First-principles data

Task: estimate the PBEsol ΔSCF on r2SCAN+rVV10 geometries result for a surface Ti atom (bonded to 3 O, and to O of the adsorbate; 0.7 Å above the adsorbate-free surface's top heavy atom) beside reacted N2O (split into N2 (with no bond to the surface) and O (on Ti)) on TiN(111) covered by 2/3 ML O + 1/3 ML OH, both on the N sites that continue the bulk lattice (coverage 1.08 per nm²) (remark: its lab check passed, but had no case like this; an idealized termination; its calibration, in a metal, may not carry over; other products may be lower).
Answer: Ti 2p3/2 XPS peak position on a Fermi-referenced binding-energy scale calibrated with one measured line 455.37 eV

Q: What does RPBE ΔSCF on r2SCAN+rVV10 geometries give for a surface Ti atom (bonded to 8 Si, and to As of the adsorbate; level with the adsorbate-free surface's top heavy atom) beside intact adsorbed AsH3 on bare TiSi$_2$ (001) substrate (C54 phase) (coverage 0.64 per nm²) (remark: its lab check passed, but had no case like this; the thin slab distorts; the surface is metastable, as it has a lower form; its calibration, in a metal, may not carry over; at best metastable, as a reacted form is lower)?
A: The Ti 2p3/2 XPS peak position on a Fermi-referenced binding-energy scale calibrated with one measured line is 453.74 eV.